Compound	Space group	Method	Remark	Mixing enthalpy with respect to Pm PtPdNi2Ge4 and Pm PtPdNi2Si4 [meV atom⁻¹]
Ni2PdPtSiGe3	Pm	LDA	doubtful: it includes the strain energy of another functional's geometry	5.695